Al3Pt2La(10-10) surface (space group P6/mmm) was studied in the study of adsorption in HSE06+D4 (starting from r²SCAN's structures), where its HSE06-D4 E_ad of H equals -0.87 eV, its CO adsorption energy (HSE06+D4) equals -1.19 eV and its HSE06-D4 adsorption energy of H relative to that of CO equals 0.32 eV.
chalcopyrite zinc silicon diphosphide(1 1 0) surface (space group I-42d) was studied in the study of adsorption in HSE06+D4 (starting from r²SCAN+rVV10's structures), where its HSE06-D4 E_ad of H equals -0.12 eV.
Within the study of adsorption in HSE06+D4 (starting from r²SCAN+rVV10's structures), the (130) surface of KCuZrS3 (space group Cmcm) is found to have a HSE06-D4 E_ad of H of 0.65 eV.
Ag17Cu23(0 0 1) surface (space group P1) was studied in the study of adsorption in HSE06+D4 (starting from r²SCAN's structures) (remark: on one of two sides that nearly tie), where its HSE06-D4 E_ad of H equals -0.31 eV and its difference in adsorption energies ΔE_ads(H) − ΔE_ads(S) from D4-corrected HSE06 equals 1.19 eV.